Calculated properties

Compound  Space group  measured  Functional  Result
Mg2Al2Te2Se3  P-3m1  -  DFT (r2SCAN)  r2SCAN-calculated gap in the absence of spin-orbit effects 2.23 eV
RbNaHgCl4  P21/m  -  r2SCAN+rVV10  Na quadrupolar coupling magnitude 2.27 MHz; highest zero-field quadrupole resonance frequency of the Na nuclei 1.16 MHz
rhombohedral Sn3MnK2O8  R3m, No. 160  -  r2SCAN+U  theoretical direct band gap 1.28 eV; theoretical band gap with SOC 1.28 eV
MoCuO4-III  -  bulk modulus 62 GPa (α, third-order Birch-Murnaghan fit, B' = 5.1, high-pressure powder XRD)  DFT (r2SCAN)  shear modulus G 53.6 GPa; Young's modulus (Y) 137 GPa; Poisson's coefficient ν 0.28; crystallographic density Dx 5.56 g/cc; bulk modulus 75.5 GPa; universal anisotropy factor AU 2.7
Sr2YAgSe4  P2/m  -  r2SCAN+rVV10  energy spacing of the two uppermost valence bands 0.39 eV
hexagonal SnSc4N3  P6_3/mmc, No. 194  -  hybrid DFT (HSE06)  theoretical band gap with SOC 0.00 eV
tetragonal GaZn2Au4Sr2  I4/mmm, No. 139  -  DFT (r2SCAN)  density of states at the Fermi energy 0.36 per eV per atom
tetragonal Zn5CuPd2  I4/mmm, No. 139  -  DFT (r2SCAN)  perceptual lightness L* 90; CIELAB a* -2; CIELAB b* 16; C* value in CIELAB color space 17
rhombohedral Zn9HfMg2  R-3m, No. 166  -  DFT (r2SCAN)  Hf quadrupolar coupling magnitude 700 MHz; highest zero-field quadrupole resonance frequency of the Hf nuclei 150 MHz
orthorhombic YbPrSe3  Cmcm, No. 63  -  r2SCAN+rVV10  Pugh's ratio B/G 2.41; longitudinal elastic wave velocity (vl) 3.83 km/s; transverse wave speed cT 1.98 km/s; average sound velocity 2.21 km/s; Debye temperature (ΘD) 221 K; lower limit of lattice thermal conductivity 0.49 W/mK
TlTaCl6  C2/c  -  r2SCAN+rVV10  energy above the convex hull 0.0 meV atom⁻¹; E_coh per atom 3.92 eV atom⁻¹; crystallographic density Dx 4.81 g/cc; E_form (SOC) -1.571 eV atom⁻¹
CaCoSi2  R-3m  -  DFT (r2SCAN)  formation energy -0.49 eV atom⁻¹
hexagonal GaFeNd3S7  P6_3, No. 173  -  DFT (r2SCAN)  elastic stiffness C11 102 GPa; elastic stiffness C12 41.0 GPa; elastic stiffness C13 48.9 GPa; elastic stiffness C33 82.2 GPa; elastic stiffness C44 34.2 GPa
triclinic Pu2BaF8  P-1, No. 2  -  r2SCAN shifted to the HSE06 gap  static index of refraction (electronic only) 1.60; electronic dielectric constant 2.56; refractive index at a wavelength of 589 nm 1.62; long-wavelength birefringence 0.020; birefringence (λ = 589 nm) 0.032; constringence 45
tetragonal CuRhMnMg  I-4m2, No. 119  -  DFT (r2SCAN)  Cu quadrupolar coupling magnitude 13.6 MHz; highest zero-field quadrupole resonance frequency of the Cu nuclei 6.78 MHz
C12H23Al2NO  P-1  -  r2SCAN+rVV10  O quadrupolar coupling magnitude 12.0 MHz; highest zero-field quadrupole resonance frequency of the O nuclei 3.33 MHz